| compound | space group | system | theory | remark | result |
|---|---|---|---|---|---|
| reaction Ir(C2H4)2Cp(g) + 25/2 O3(g) → Ir(s) + 2 C2H4(g) + 5 CO2(g) + 25/2 O2(g) + 5/2 H2O(g) | - | - | ωB97M(2) with measured sublimation enthalpies | the same calculation in ωB97M-V missed its lab check | change in enthalpy on reaction, ΔH, at 298 K -49.87 eV |
| CoSi | P213 | free-standing 1.31 nm thick (100) film, 24 atomic layers, both faces Co/Si-terminated and cut 0.87 Å above the next Co/Si layer, 300 K, current along the less conductive in-plane <100> axis | RPBE on rescaled r2SCAN geometries | not checked against measurements; functionals differ widely on its moments | G$_{ball}$/W (ΔE$_F$ = -0.2 eV) 3.78 G₀/nm; G$_{ball}$/W (ΔE$_F$ = -0.1 eV) 3.82 G₀/nm; G$_{ball}$/W (ΔE$_F$ = +0.1 eV) 4.11 G₀/nm; G$_{ball}$/W (ΔE$_F$ = +0.2 eV) 3.66 G₀/nm |
| gaseous LaH2(NH2) | - | name: amidodihydridolanthanum | ωB97M-V//ωB97X-D3(BJ) | - | positive-ion energy change on relaxing from the neutral's geometry (ion undergoes rearrangement) -2.39 eV; energy of the optimised anion relative to the vertically formed anion -0.06 eV |
| acidic Si–C hydrolysis (cluster: Si(OH)F$_2$-CH$_3$, model for: low-k SiCOH, etchant: aq. H$_3$O⁺) | - | microsolvated by 3 extra waters, 1 mol/L etchant, associative route | PBE0-D3(BJ)/SMD//B3LYP-D4 | this method missed its lab check; in ωB97M-V/SMD it lies below a neighboring minimum, so is no barrier from that side; probably too high, as the hydronium must stay beside the bond | activation free energy ΔG‡ from the isolated reactants to TS1 at 25 °C (H transfer with formation of the Si-O bond) 67.5 kJ/mol |